DFT results

reaction Mo((CH3)3CN)2Cl2(g) + 3/5 N2O(g) → Mo(s) + 8/5 CH3C(CH3)NH(g) + 8/5 CH3CN(g) + 3/10 O2(g) + 2 HCl(g) / ωB97M(2) with measured sublimation enthalpies (remark: the same calculation in ωB97M-V missed its lab check) / heat of reaction at 298 K (ΔH): 2.78 eV
reaction Ru(cymene)(chd)(g) + 21 CH3OH(g) → Ru(s) + 21 HCHO(g) + 16 CH4(g), chd: 1,3-cyclohexadiene, cymene: p-cymene / ωB97M(2) with measured sublimation enthalpies (remark: the same calculation in ωB97M-V missed its lab check) / heat of reaction at 298 K (ΔH): 6.75 eV